Computed values

ordered TaGa$_{1.5}$Al$_{1.5}$ (P$\bar{4}$m2, #115) was studied in r2SCAN, where its unscreened Drude ħω_p equals 2.02 eV, its minimum unscreened plasma energy over polarizations equals 1.88 eV, its first (lowest) plasmon energy equals 17.94 eV, its solar absorptivity of the opaque material equals 49 %, its T$_{vis}$ of a 10 nm film equals 15 % and its hyperbolic window width equals 0.00 eV.

IrInSn$_3$ (Pmma, #51) was studied in r2SCAN, where its unscreened Drude ħω_p equals 4.78 eV, its minimum unscreened plasma energy over polarizations equals 4.25 eV, its first (lowest) plasmon energy equals 14.11 eV, its solar absorptivity of the opaque material equals 41 %, its T$_{vis}$ of a 10 nm film equals 22 % and its hyperbolic window width equals 0.00 eV.

InGa$_2$Sn (P4/mmm, #123) was studied in r2SCAN, where its unscreened Drude ħω_p equals 10.64 eV, its minimum unscreened plasma energy over polarizations equals 10.52 eV, its first (lowest) plasmon energy equals 12.76 eV, its plasmonic quality factor −ε$_1$/ε$_2$ at 633 nm equals 2.1, its solar absorptivity of the opaque material equals 10 % and its T$_{vis}$ of a 10 nm film equals 10 %.

Sc$_5$TiPt$_6$ (Immm, #71) was studied in r2SCAN, where its unscreened Drude ħω_p equals 5.30 eV, its minimum unscreened plasma energy over polarizations equals 4.51 eV, its first (lowest) plasmon energy equals 12.06 eV, its plasmonic quality factor −ε$_1$/ε$_2$ at 633 nm equals 0.73, its solar absorptivity of the opaque material equals 38 % and its T$_{vis}$ of a 10 nm film equals 51 %.

Sr$_3$Fe$_2$RhO$_9$ (P4/mmm, #123) was studied in r2SCAN+U, where its unscreened Drude ħω_p equals 3.19 eV, its minimum unscreened plasma energy over polarizations equals 1.66 eV, its solar absorptivity of the opaque material equals 63 %, its T$_{vis}$ of a 10 nm film equals 58 %, its hyperbolic window width equals 0.11 eV and its interband ε$_2$ averaged over 800–2500 nm equals 7.2.

Within r2SCAN, Hf$_3$NbN (Pm$\bar{3}$m, #221) is found to have an unscreened Drude ħω_p of 4.61 eV, a first (lowest) plasmon energy of 19.83 eV, a plasmonic quality factor −ε$_1$/ε$_2$ at 633 nm of 0.17, a solar absorptivity of the opaque material of 43 %, a T$_{vis}$ of a 10 nm film of 26 % and an interband ε$_2$ averaged over 800–2500 nm of 30.

Within r2SCAN, V$_2$Mn$_3$Ge$_2$ (R3m, #160) is found to have an unscreened Drude ħω_p of 3.01 eV, a first (lowest) plasmon energy of 16.66 eV, a solar absorptivity of the opaque material of 49 %, a T$_{vis}$ of a 10 nm film of 20 %, a hyperbolic window width of 0.00 eV and an interband ε$_2$ averaged over 800–2500 nm of 24.

Rb$_2$HgBr (Cmcm, #63) was studied in r2SCAN+rVV10, where its unscreened Drude ħω_p equals 2.62 eV, its minimum unscreened plasma energy over polarizations equals 0.56 eV, its first (lowest) plasmon energy equals 2.16 eV, its transparency window width above the plasmon energy equals 0.90 eV, its solar absorptivity of the opaque material equals 66 % and its T$_{vis}$ of a 10 nm film equals 77 %.

NiAsO$_2$ (R$\bar{3}$m, #166) was studied in r2SCAN+U, where its unscreened Drude ħω_p equals 5.12 eV, its minimum unscreened plasma energy over polarizations equals 3.68 eV, its first (lowest) plasmon energy equals 19.27 eV, its plasmonic quality factor −ε$_1$/ε$_2$ at 633 nm equals 0.60, its solar absorptivity of the opaque material equals 44 % and its T$_{vis}$ of a 10 nm film equals 55 %.

Nb$_6$Mo$_5$Ge (Immm, #71) was studied in r2SCAN, where its unscreened Drude ħω_p equals 4.08 eV, its minimum unscreened plasma energy over polarizations equals 3.87 eV, its first (lowest) plasmon energy equals 15.27 eV, its plasmonic quality factor −ε$_1$/ε$_2$ at 633 nm equals 0.02, its solar absorptivity of the opaque material equals 36 % and its T$_{vis}$ of a 10 nm film equals 13 %.

Ca2Ag5Ga5 (Pmmm) was studied in r2SCAN, where its unscreened Drude ħω_p equals 5.63 eV, its minimum unscreened plasma energy over polarizations equals 5.03 eV, its first (lowest) plasmon energy equals 11.59 eV, its plasmonic quality factor −ε$_1$/ε$_2$ at 633 nm equals 0.68, its solar absorptivity of the opaque material equals 31 % and its T$_{vis}$ of a 10 nm film equals 28 %.

YRhPtSi$_2$ (P4/nmm, #129) was studied in r2SCAN, where its unscreened Drude ħω_p equals 4.10 eV, its minimum unscreened plasma energy over polarizations equals 2.33 eV, its first (lowest) plasmon energy equals 18.63 eV, its plasmonic quality factor −ε$_1$/ε$_2$ at 633 nm equals 0.02, its solar absorptivity of the opaque material equals 45 % and its T$_{vis}$ of a 10 nm film equals 32 %.

Mg$_2$Pd$_5$ZnSi$_2$ (P4/mbm, #127) was studied in r2SCAN, where its unscreened Drude ħω_p equals 4.36 eV, its minimum unscreened plasma energy over polarizations equals 3.72 eV, its first (lowest) plasmon energy equals 17.28 eV, its plasmonic quality factor −ε$_1$/ε$_2$ at 633 nm equals 0.67, its solar absorptivity of the opaque material equals 35 % and its T$_{vis}$ of a 10 nm film equals 40 %.

Within r2SCAN, Fe6CoSi (P4/mmm) is found to have an unscreened Drude ħω_p of 5.18 eV, a minimum unscreened plasma energy over polarizations of 4.97 eV, a first (lowest) plasmon energy of 17.64 eV, a plasmonic quality factor −ε$_1$/ε$_2$ at 633 nm of 0.08, a solar absorptivity of the opaque material of 37 % and a T$_{vis}$ of a 10 nm film of 21 %.

Within r2SCAN, Co$_2$NiPt (I$\bar{4}$m2, #119) is found to have an unscreened Drude ħω_p of 6.41 eV, a minimum unscreened plasma energy over polarizations of 6.22 eV, a plasmonic quality factor −ε$_1$/ε$_2$ at 633 nm of 0.35, a solar absorptivity of the opaque material of 29 %, a T$_{vis}$ of a 10 nm film of 16 % and a hyperbolic window width of 0.00 eV.

Within r2SCAN, Sc$_4$Ru$_2$Sn$_5$ (P2/m, #10) is found to have an unscreened Drude ħω_p of 4.16 eV, a minimum unscreened plasma energy over polarizations of 2.61 eV, a first (lowest) plasmon energy of 14.48 eV, a plasmonic quality factor −ε$_1$/ε$_2$ at 633 nm of 0.05, a solar absorptivity of the opaque material of 38 % and a T$_{vis}$ of a 10 nm film of 21 %.